Crystal	Space group	Theory	Result
kyanite (Al2SiO5)	P-1, no. 2	mBJ	electron effective mass 0.45 m_0
BeLu2P2S	P-6m2, no. 187	r2SCAN	ΔHf -1.2 eV atom⁻¹